Simulation summary

SiO2 (amorphous, dried, strained exposed Si, 1.4 free OH/nm²), reaction Si2H6 → SiH2(SiH3)* + H* (opening one of the surface's Si-O bonds), 1.45 nm² of surface per supercell by r2SCAN+rVV10 (remark: one patch of a glass that a learned potential made; the slab has a lower form) => dTS(Si–O) of the bond formed in the reaction 2.06 Å, dTS(H–Si) of the bond formed in the reaction 1.58 Å, Si–H separation at the saddle point for the bond that breaks 1.66 Å, O–Si separation at the saddle point for the bond that breaks 1.89 Å, lower limit of the transition-state imaginary frequency 185 cm-1, zero-point correction to the activation energy measured from the separated reactants 0.10 eV
(100) surface of Si0.5Ge0.5 in the 2×1 reconstruction with one H at each end of every dimer, etch step (*Ge)(*GeH)(*Si)SiH + H2O(g) → (*Ge)(*GeH)SiH(OH) + *SiH (H2O breaking the Si-Si back bond), scission of the 2.36 Å bond at the Si center initially coordinated by one H (1.49 Å), one Si (2.36 Å) and two Ge (2.40, 2.45 Å), 1.22 nm² cell by r2SCAN+rVV10 (remark: one random arrangement of the alloy) => Si-O distance at the transition state (a bond that the reaction forms) 1.84 Å, Si-H distance at the transition state (a bond that the reaction forms) 2.02 Å, oxygen–hydrogen separation in the transition state for the bond that breaks 1.07 Å, scissile Si–Si bond length in the transition-state geometry 3.07 Å, TS imaginary frequency (lower bound) 279 cm-1
Si(100)-(2×1) slab fully H-capped at the dimers, one H per dimer atom, etch step (*Si)2(*SiH)Si(OH) + H2O(g) + H2O(g) → (*Si)2Si(OH)2 + *SiH2 + H2O(g) (H2O breaking the Si-Si dimer bond, with a second H2O as the proton's relay), periodic surface cell, 1.18 nm² in area by r2SCAN+rVV10 => r(Si-O) at the TS, bond formed 1.78 Å, r(O-H) at the TS, bond formed 1.34 Å, r(Si-H) at the TS, bond formed 2.28 Å, O-H distance at the transition state, a bond that the reaction breaks, shorter of two 1.00 Å, O-H distance at the transition state, a bond that the reaction breaks, longer of two 1.10 Å, Si-Si interatomic distance at the saddle point, a bond the reaction breaks 3.61 Å
β-Si3N4(0001) with mixed OH/NH termination (6.0 and 6.0 groups per nm², respectively), reaction C4H12NSi* + H2O → C4H13NOSi + H* at a full inhibitor layer of bis(dimethylamino)dimethylsilane (bound by SiMe2(NMe2)2 + H* → SiC4H12N* + C2H7N; 2.0 per nm²), 1.50 nm² of surface per supercell by r2SCAN+rVV10 (remark: the slab has a lower form) => dTS(Si–O) of the bond formed in the reaction 1.78 Å, dTS(H–N) of the bond formed in the reaction 1.22 Å, dTS(H–O) of the bond formed in the reaction 2.08 Å, O–H separation at the saddle point for the bond that breaks 1.27 Å, Si–O separation at the saddle point for the bond that breaks 1.83 Å, N–H separation at the saddle point for the bond that breaks 1.03 Å